DFT-r2SCAN run on monoclinic Bi2InO4F(010) slab in C2/m, 6.8 Å thick film finished: surface energy = 0.79 J/m2
DFT-PBEsol run on PdAg3 in P63/mmc, (0001) surface, 11.6 Å film finished: surface energy = 1.13 J/m2
DFT-PBEsol run on tetragonal La2Fe2O3S2(100) slab in I4/mmm, 3.9 Å thick film finished: surface energy = 0.77 J/m2
DFT (LDA) run on rhombohedral MgSc2O(11-20) slab in R3m, 9.6 Å thick film (remark: doubtful: it includes the strain energy of another functional's geometry) finished: surface energy = 1.33 J/m2
DFT (LDA) run on NiSi2P3 in Imm2, (100) surface, 5.2 Å film (remark: doubtful: it includes the strain energy of another functional's geometry) finished: surface energy = 1.17 J/m2
DFT-PBEsol run on Ti2HfMoC4 in C2/m, (010) surface, 6.2 Å film finished: surface energy = 3.44 J/m2
DFT-r2SCAN run on monoclinic CrAs2(100) slab in C2/m, 3.8 Å thick film (remark: doubtful: it includes the strain energy of another functional's geometry) finished: surface energy = 0.45 J/m2
r²SCAN+rVV10 run on hexagonal SrNiO3(10-10) slab in P6_3mc, 9.3 Å thick film finished: surface energy = 0.89 J/m2